Computed values

We ran hybrid DFT (HSE06) on the point defect Ag_In in bixbyite indium oxide (charge -1, spin 1/2, on the In site with 6 O at a mean 2.19 Å, about C2 symmetry, nucleus: In with 6 O at 2.15 to 2.23 Å, 3.34 Å from the atom with the most spin, mean of 2 alike) (remark: the isotropic part lacks core polarization) and found that its isotropic ¹¹⁵In hyperfine coupling a is -47.8 MHz and its axial ¹¹⁵In hyperfine coupling b (A∥ = a + 2b) is 0.61 MHz.